Simulation summary

[DFT-PBEsol] Heusler MnCo2Si (110) surface, 3.9 Å thick film: average nearest-neighbor distance ⟨dNN⟩ = 2.342 angstrom, vertical distance between the film's topmost and bottommost nuclei = 2.302 angstrom, smallest interatomic separation = 2.327 angstrom
[BLYP+D3(BJ)] Al2 Ga1 P3 (100) surface (Imm2, No. 44), 3.9 Å thick film (remark: doubtful: it includes the strain energy of another functional's geometry): surface energy γ = 1.08 J m-2
[DFT-PBEsol] InGaSe2 (R3m) (remark: doubtful: the gap is so narrow that the bands may be inverted): electron effective mass = 0.06 m_e
[DFT (LDA)] InGa5Te6 (Cm) (remark: doubtful: it includes the strain energy of another functional's geometry): ΔHf = -0.29 eV/atom
[DFT (r2SCAN)] indium antimonide, Mg(In) defect, 1/16 substitution: ΔE_sub = 0.00 eV
[DFT-PBE] WS2, In substituting for W in a sheet, 1 in 12: workfunction = 5.42 eV
[DFT (r2SCAN)] In1 Li1 (Pm-3m, No. 221), In(Li)^× defect, supercell of 32 atoms: avg. 1NN radial relaxation around the defect (+ outward, − inward) = 0.141 angstrom, largest displacement of a host atom = 0.141 angstrom
[DFT (LDA)] Pd8SnPb3Ge4 (Cm): density ρ = 11.10 g/cc, average nearest-neighbor distance ⟨dNN⟩ = 2.559 angstrom, a-axis lattice constant = 12.54 angstrom, length of lattice vector b = 7.088 angstrom, lattice parameter c = 8.911 angstrom, lattice angle β of the conventional cell = 134.7 degrees
[DFT-PBE] As1 Ga4 In1 P4 (I-4, No. 82) (remark: doubtful: it includes the strain energy of another functional's geometry): ΔHf = -0.35 eV/atom
[PET-OMat-S (machine-learned potential)] Cr1 Mn1 Te2 (11-20) surface (P-3m1, No. 164), 6.1 Å thick film: surface energy γ = 0.51 J m-2
[DFT-PBEsol] silver (100) surface (C2/m, No. 12), 10.3 Å thick film (remark: doubtful: it includes the strain energy of another functional's geometry): surface energy γ = 1.15 J m-2 [measured: Ag (Fm-3m): mean surface energy = 1.14 J/m²]
[PBE+D3(BJ)] ZrSn3Se3S5 (P1): alloy formation enthalpy from the P-3m1 parent compounds ZrSn3Se8 and ZrSn3S8 = 7.835 meV per atom
[optB88-vdW] LaYB6C6 (R3m): average DOS within approximately ±0.4 eV of the Fermi level = 0.183 states/eV per atom
[HSE06@PBE] Hf1 O4 Sn1 (Pmn2_1, No. 31), V(O)^× defect (next to 3 Sn), supercell of 24 atoms: computed largest Eg near the Fermi energy = 1.703 eV, computed E_gap (HOMO-LUMO) = 1.703 eV
[DFT (LDA)] Bi1 Sb1 Te3 (P2/m, No. 10), freestanding sheet, 3L: computed energy band gap = 0.34 eV
[DFT-PBE] Ag2 Al4 Pd1 Zn1 (010) surface (Amm2, No. 38), 5.9 Å thick film (remark: doubtful: it includes the strain energy of another functional's geometry): surface energy γ = 0.77 J m-2
[DFT (r2SCAN)] Ir1 Si4 Ti3 (Pm, No. 6), V(Si)^× defect (site 2 of 4), supercell of 32 atoms: average DOS within approximately ±0.4 eV of the Fermi level = 0.529 states/eV per atom
[DFT-PBEsol] C1 Hf2 N2 Zr1 (C2, No. 5): average DOS within approximately ±0.4 eV of the Fermi level = 0.252 states/eV per atom
[SCAN] ordered AlAs0.5Sb0.5 (11-20) surface (R3m, No. 160), 12.6 Å thick film: valence band maximum below the vacuum level = 5.17 eV
[MACE-MPA-0 (machine-learned potential)] Al1 Ga1 In4 Sb6 (Pm, No. 6): volume = 33.9 Å^3/atom
[mBJ] ordered Hg0.5Zn0.5Se (P3m1, No. 156): computed energy band gap = 1.02 eV
[DFT-PBEsol] Au2 Ti1 (110) surface (I4/mmm, No. 139), 9.7 Å thick film: average DOS within approximately ±0.2 eV of the Fermi level = 0.746 states/eV per atom, maximum local spin moment = 0.001 Bohr magnetons
[DFT (r2SCAN)] Co3 Ga1 (P6_3/mmc, No. 194), Ge(Ga) defect, 1/6 substitution: average DOS within approximately ±0.4 eV of the Fermi level = 1.063 states/eV per atom, spin polarisation in the vicinity of the Fermi level = -70.08 %, net μ_spin per cell = 27.7 Bohr magnetons, maximum local spin moment = 1.689 Bohr magnetons
[DFT-PBEsol] Cu1 In1 S1 Se1 (Cc, No. 9): ΔHf = -0.47 eV/atom